Crystal, Space group, Case, Method, Remark, Result
AlB2-type TaB₂, P6/mmm, "Nb incorporated on the Ta sublattice, 12.5% Nb", r²SCAN, -, electronic density of states near the Fermi level (within about 0.4 eV) 0.299 states/eV per atom
Pt₆GeGa₂, P-6, -, PET-MAD-S 1.6 (machine-learned potential), -, K_0 179 GPa
LiSrSbS₃ (001), P2₁/c, 12.1 Å film, HSE06@PBE, -, theoretical band-gap energy 2.55 eV
CrI₂Cl, -, sheet, r²SCAN, -, theoretical band-gap energy 1.66 eV
AlBNAs, P-6m2, -, PET-MAD-S 1.6+D3(BJ) (machine-learned potential), -, V/N 15.9 Å³/atom
B2 CoAl (110), -, 6.0 Å film, GGA-PBE, -, electronic density of states near the Fermi level (within about 0.2 eV) 0.887 states/eV per atom
Gd₂O₂Se, P-3m1, -, GGA-PBEsol, -, largest local spin magnetic moment μ_spin 6.781 μB
NiAs-type NiBi (10-10), P6₃/mmc, 7.1 Å film, r²SCAN, doubtful: it includes the strain energy of another functional's geometry, surface energy γ 0.76 J/m²
ordered Si₀.₅Ge₀.₅, Iba2, "Sn incorporated on the Ge sublattice, 1 in 16", LDA, doubtful: it includes the strain energy of another functional's geometry, substitution energy 0.27 eV
PbLi₂Sn (110), Fm-3m, 7.4 Å film, GGA-PBE, -, work function Φ 3.94 eV
In₂GaAs₃, I-4m2, -, PET-OMat-S (machine-learned potential), -, formation energy -0.25 eV/atom
PtNi₂CuAl₆, P3m1, "Sn incorporated on the Al sublattice (next to 6 Ni), 1 in 18", LDA, doubtful: it includes the strain energy of another functional's geometry, substitution energy 0.96 eV
InScO₃, C2/m, -, PET-OMAD-S (machine-learned potential), -, V/N 12.6 Å³/atom
TaWN₂, Pmm2, "As incorporated on the N sublattice (next to 6 Ta), 1 in 12", GGA-PBEsol, -, electronic density of states near the Fermi level (within about 0.4 eV) 0.370 states/eV per atom
TaNb₂P₃, P-6m2, "Mn incorporated on the Nb sublattice, 1 in 8", GGA-PBEsol, doubtful: it includes the strain energy of another functional's geometry, substitution energy 1.97 eV
Sc2VN3, P-3m1, "(10-10) surface, 5.3 Å film", GGA-PBE, -, electronic density of states near the Fermi level (within about 0.2 eV) 0.587 states/eV per atom
Cu₂InAlO₄, C2/m, -, GGA-PBE, -, V/N 12.3 Å³/atom
Ti₃Ag (111), Pm-3m, 9.3 Å film, LDA, -, Fermi-level density of states 1.927 states/eV per atom
SrCaZnN₂, Cmcm, -, MACE-MPA-0 (machine-learned potential), -, K_0 71 GPa
ordered W₀.₅Mo₀.₅Se₂, Pmma, "sheet, 2 layers", optB88-vdW, doubtful, electron band mass 0.71 m0
HfZr₂S₆, C2/m, -, r2SCAN+rVV10, doubtful: it includes the strain energy of another functional's geometry, formation energy -1.87 eV/atom
Sc₂InAlN₄, Pmm2, "neutral missing N atom (site 1 of 4), 32-atom cell, from the pure elements", r²SCAN, -, formation energy 3.01 eV
MoSSe, Pnma, "sheet, 2 layers", CHGNet 0.3.0+D3(BJ) (machine-learned potential), -, cleavage energy 0.52 J/m²
Ti2AgCu, P4mm, "(110) surface, 6.7 Å film", GGA-PBEsol, -, surface energy γ 1.95 J/m²